Simulation summary

With r2SCAN on HSE06 geometries, we obtain for a V_In center in InP (charge -1, spin 1, about C2v symmetry, nucleus: P with 4 In at 2.56 to 2.57 Å, 4.09 Å from the atom with the most spin, mean of 4 alike) (remark: a lower, rearranged state exists; the ground state is unsure; the isotropic part lacks core polarization) an isotropic ³¹P hyperfine coupling a of 18.9 MHz and an axial ³¹P hyperfine coupling b (A∥ = a + 2b) of 8.20 MHz.

Calculations on a Gaᵢ center in GaP (charge 0, spin 1/2, about Cs symmetry, nucleus: P with 4 Ga at 2.36 to 2.38 Å, 3.45 Å from the atom with the most spin, mean of 2 alike) with DD-PBE0 on HSE06 geometries (remark: this charge is never the stable one; the state is in doubt; the isotropic part lacks core polarization) yield an isotropic ³¹P hyperfine coupling a of 56.5 MHz and an axial ³¹P hyperfine coupling b (A∥ = a + 2b) of 2.81 MHz.

Calculations on an Oᵢ-P_Si pair in alpha-quartz SiO₂ in P3₂21, no. 154 (charge 0, spin 1/2, about C2 symmetry, nucleus: P with 5 O at 1.57 to 1.65 Å, part of the defect, 1.57 Å from the atom with the most spin) with DD-PBE0 on HSE06 geometries (remark: the isotropic part lacks core polarization) yield an isotropic ³¹P hyperfine coupling a of -119 MHz and an axial ³¹P hyperfine coupling b (A∥ = a + 2b) of -0.81 MHz.

Calculations on a V_Si-P_Si pair in 4H-SiC in P6₃mc, no. 186 (4H polytype, charge -1, spin 1, on the hexagonal site of Si and the quasi-cubic site of Si, about Cs symmetry, nucleus: P with 4 C at 1.69 to 1.86 Å, part of the defect, 3.73 Å from the atom with the most spin) with DD-PBE0 on HSE06 geometries (remark: the isotropic part lacks core polarization) yield an isotropic ³¹P hyperfine coupling a of -1.48 MHz and an axial ³¹P hyperfine coupling b (A∥ = a + 2b) of 0.49 MHz.

With HSE06, we obtain for a V_N-P_Si pair in β-Si₃N₄ (charge -3, spin 1/2, on the N site with 3 Si at a mean 1.74 Å, about Cs symmetry, nucleus: P with 2 Si at 2.16 Å, part of the defect and with the most spin) (remark: its atoms moved far from the named sites; the isotropic part lacks core polarization) an isotropic ³¹P hyperfine coupling a of 1093 MHz and an axial ³¹P hyperfine coupling b (A∥ = a + 2b) of 196 MHz.